DFT results

PBEsol run on H4 Li4 O1 S3 [Pm] (remark: doubtful: the cell and its end members may not have kept one structure) finished: energy of mixing from LiOH and LiSH in the Ama2 structure = 19.03 meV/atom